[r2SCAN] one Ir interstitial in FSG (SiOF) with 7% F, charge state +2, averaged over the lowest-energy site in each cell (remark: this method missed its lab check; the glass is a bond-switching model): distance between Ir and the closest atom = 2.02 Å